First-principles data

| formula | symmetry | system | theory | remark | result |
|---|---|---|---|---|---|
| InAlP2 | P3m1 | (11-20) surface, 6.0 Å film | PBEsol | - | average nearest-neighbor distance 2.386 Å; film thickness t from the outermost nuclear positions 4.560 Å; shortest nearest-neighbor distance 2.316 Å |
| niobium iridium silicide (NbIrSi) | Pnma | (001) slab, 7.3 Å thick film | r²SCAN | - | average nearest-neighbor distance 2.475 Å; film thickness t from the outermost nuclear positions 5.755 Å; shortest nearest-neighbor distance 2.363 Å |
| α-Hf (101̄0) | - | 5.5 Å thick film | r²SCAN | - | average nearest-neighbor distance 3.009 Å; film thickness t from the outermost nuclear positions 3.401 Å; shortest nearest-neighbor distance 3.009 Å |
| PbSiGe₂ (112̄0) | R3m | 6.3 Å thick film | PBE | - | average nearest-neighbor distance 2.484 Å; film thickness t from the outermost nuclear positions 5.251 Å; shortest nearest-neighbor distance 2.374 Å |
| FeCr₂InO₄Cl₄ | - | isolated sheet | PBE | not the ground state | average nearest-neighbor distance 2.152 Å; thickness excluding van der Waals radii 5.325 Å; lattice parameter a 3.905 Å; b-axis lattice constant 6.675 Å; mean nearest-neighbour (NN) distance of chromium for a coordination number of 4 2.035 Å; mean nearest-neighbour (NN) distance of iron for a coordination number of 4 2.034 Å |
| iron oxide (Fe₂O₃) | R3̄c | (0001) slab, 6.6 Å thick film | PBEsol | - | average nearest-neighbor distance 1.837 Å; film thickness t from the outermost nuclear positions 5.162 Å; shortest nearest-neighbor distance 1.802 Å |
| AuSbTe2 | R3m | (11-20) surface, 8.3 Å film | PBEsol | - | average nearest-neighbor distance 2.731 Å; film thickness t from the outermost nuclear positions 7.848 Å; shortest nearest-neighbor distance 2.583 Å |
| ordered Hf₀.₅Ti₀.₅N (110) | P4/mmm | 6.5 Å thick film | LDA | - | average nearest-neighbor distance 2.107 Å; film thickness t from the outermost nuclear positions 4.487 Å; shortest nearest-neighbor distance 1.985 Å |
| CO₂ | - | thin (0001)-oriented layer, thickness of about 8 Å, with substitution of the outermost O by Se | PBEsol | - | average nearest-neighbor distance 1.430 Å; thickness excluding van der Waals radii 9.257 Å; separation between a replacement atom and the closest atom in the rest of the thin film 1.758 Å |
| strontium zinc tungsten oxide (Sr₂ZnWO₆) | P2₁/c | (010) slab, 11.2 Å thick film | PBEsol | - | average nearest-neighbor distance 1.993 Å; film thickness t from the outermost nuclear positions 10.80 Å; shortest nearest-neighbor distance 1.787 Å |
| AuCd-type IrMo (110) | - | 5.9 Å thick film | PBE | - | average nearest-neighbor distance 2.571 Å; film thickness t from the outermost nuclear positions 4.463 Å; shortest nearest-neighbor distance 2.518 Å |
| ZrAs2 | Pnma | (001) surface, 13.5 Å film | PBEsol | - | average nearest-neighbor distance 2.655 Å; film thickness t from the outermost nuclear positions 12.16 Å; shortest nearest-neighbor distance 2.579 Å |
| thortveitite-type Cd₂As₂O₇ (110) | - | 11.1 Å thick film | PBE | - | average nearest-neighbor distance 1.825 Å; film thickness t from the outermost nuclear positions 10.18 Å; shortest nearest-neighbor distance 1.710 Å |
| intermetallic BaMg₂Pb₂ (100) | P4/nmm | 9.9 Å thick film | PBEsol | - | average nearest-neighbor distance 3.047 Å; film thickness t from the outermost nuclear positions 7.906 Å; shortest nearest-neighbor distance 2.820 Å |
| intermetallic NiCu₅ (010) | C2/m | 11.3 Å thick film | PBEsol | - | average nearest-neighbor distance 2.464 Å; film thickness t from the outermost nuclear positions 9.913 Å; shortest nearest-neighbor distance 2.437 Å |
| nickel germanide (Ni₃Ge₂) | P6̄m2 | (112̄0) slab, 7.7 Å thick film | PBEsol | - | average nearest-neighbor distance 2.338 Å; film thickness t from the outermost nuclear positions 6.120 Å; shortest nearest-neighbor distance 2.215 Å |
| intermetallic SrHfZn₂ (110) | P4/mmm | 7.4 Å thick film | PBE | - | average nearest-neighbor distance 2.926 Å; film thickness t from the outermost nuclear positions 6.082 Å; shortest nearest-neighbor distance 2.772 Å |
| cobalt nickel silicide (CoNiSi₄) | I4₁/amd | (110) slab, 3.8 Å thick film | PBEsol | - | average nearest-neighbor distance 2.285 Å; film thickness t from the outermost nuclear positions 2.067 Å; shortest nearest-neighbor distance 2.272 Å |
| WMoO6 | Pm | sheet, 1 layer | rVV10 | - | average nearest-neighbor distance 1.791 Å; thickness excluding van der Waals radii 6.443 Å; lattice parameter a 3.732 Å; b-axis lattice constant 3.855 Å |
| intermetallic FeCoNi | - | thin (100)-oriented layer, t_film ≈ 12 Å, surface ∥ parent {0001}_hex, Pt replacing the outermost Co | LDA | - | average nearest-neighbor distance 2.400 Å; thickness excluding van der Waals radii 10.28 Å; separation between a replacement atom and the closest atom in the rest of the thin film 2.421 Å |
| PtSnS₂Se₂ | Pm | isolated sheet, number of layers: 2 | PBE+D3(BJ) | - | average nearest-neighbor distance 2.478 Å; thickness excluding van der Waals radii 8.324 Å; average interlayer spacing 5.398 Å |
| alpha-TiO (100) | - | 14.1 Å thick film | PBEsol | - | average nearest-neighbor distance 1.970 Å; film thickness t from the outermost nuclear positions 12.91 Å; shortest nearest-neighbor distance 1.812 Å |
| strontium silver arsenide (SrAg₂As₂) | P4/nmm | (100) slab, 4.4 Å thick film | PBEsol | - | average nearest-neighbor distance 2.664 Å; film thickness t from the outermost nuclear positions 2.917 Å; shortest nearest-neighbor distance 2.521 Å |
| NbSTe | R3m | sheet, 3 layers | PBE+D3(BJ) | - | average nearest-neighbor distance 2.571 Å; thickness excluding van der Waals radii 15.93 Å; average interlayer spacing 6.271 Å |